DFT results

trigonal LiRhSe2 (P-3m1); SCAN (remark: doubtful: the k-mesh, or the interpolation on it, may be too coarse); RI at 589 nm: 4.026; Im(ñ) at 193 nm: 1.748
cubic Cu4NiPt3Sc4Sn4 (P-43m); PBEsol (remark: doubtful); RI at 589 nm: 2.505